{"compound": "a-InGaZnO4 at a low density of 4.75 g/cm³", "system": "H atom (no metal; nearest O at 2.91 and 3.33 Å; H at 0.747 Å) at an O vacancy holding two H (charge +1; as H2; the missing O was bonded to 1 Ga and 2 Zn; nearest metals Ga at 1.8 Å, Zn at 2.6 Å, Zn at 2.8 Å, In at 3.1 Å and Ga at 3.7 Å)", "method": "LAK on r²SCAN geometries", "remark": "not checked against measurements; a learned potential made the glass; the structure isn't a minimum in HSE06; this form is never the stable one in HSE06", "¹H isotropic hyperfine parameter a [MHz]": 4.1, "smallest-magnitude eigenvalue of the ¹H hyperfine matrix [MHz]": 2.4, "¹H A-tensor principal value (middle by absolute value) [MHz]": 3.2, "A_max(¹H) (hyperfine principal value of largest magnitude) [MHz]": 6.5}